Calculated properties

compound & space group & theory & average distance from Rb to its 4 nearest neighbors [angstrom] \\
\hline
Th2K3Rb5Se8 & P1, no. 1 & HSE06 & 3.363 \\